crystal & space group & case & functional & remark & on-site IFC of Ni (softest axis) [eV/Å²] & on-site force constant of Ni along the intermediate principal axis [eV/Å²] & on-site IFC of Ni (stiffest axis) [eV/Å²] \\
\hline
wurtzite AlN & P63mc & Ni on Al's site, charge -1, 2 unpaired electrons & DFT-PBEsol & from a small supercell, whose images affect the defect strongly; sensitive to a small gap between the defect's levels; one k-point may split these falsely by several percent & 8.4 & 9.4 & 11.6 \\